Simulation summary

Formula & Symmetry & Case & Method & Result \\
\hline
triclinic C$_{20}$H$_{44}$Li$_{2}$N$_{4}$ & #2 & - & r²SCAN+rVV10 & hole mass (at 9° from c) 3.7 m_e; hole mass (at 15° from a) 12 m_e; hole mass (at 9° from the normal to the ac plane) 18 m_e \\
tetragonal Y$_{2}$AgIn & #123 & - & DFT (r2SCAN) & resistivity times mean free path along worst axis 17.5 ×10⁻¹⁶ Ω m² \\
monoclinic Cs$_{2}$Ca$_{3}$Br$_{8}$ & #12 & - & r²SCAN+rVV10 & mean electron effective mass 0.44 electron masses \\
Ba6N2Te3 & R-3c & - & r²SCAN+rVV10 & field gradient Vzz (Ba) 9.93 ×10²¹ V/m²; field gradient's asymmetry (Ba) 0.71; quadrupole coupling size (Ba) 56.7 MHz; highest NQR line (Ba) 30.6 MHz; field gradient Vzz (Te) -4.41 ×10²¹ V/m²; field gradient's asymmetry (Te) 0.44 \\
orthorhombic Y$_{2}$Zn$_{2}$Al & #65 & - & DFT (r2SCAN) & mean Bader charge (Y) 1.50 e; mean Bader charge (Zn) -1.03 e; mean Bader charge (Al) -0.93 e \\
cubic HfFeRuSn & #216 & Sn-119 Moessbauer spectrometry & DFT (r2SCAN) & isomer shift against CaSnO3 or SnO2 (Sn) 1.18 mm/s; quadrupole splitting (Sn) 0.01 mm/s; field gradient Vzz (Sn) -0.168 ×10²¹ V/m²; field gradient's asymmetry (Sn) 0.00 \\
cubic BaBiO$_{3}$ & #225 & - & DFT (r2SCAN) & wavelength (dip in reflectance) 560 nm; reflectance (dip in reflectance) 6 % \\
triclinic Na$_{2}$SO$_{4}$·8H$_{2}$O & #2 & - & r²SCAN+rVV10 & shear modulus 13.0 GPa; Young's modulus 34.3 GPa; Poisson ratio 0.32; density 1.85 g/cm³; hydrostatic bulk modulus 31.0 GPa; universal anisotropy index 0.15 \\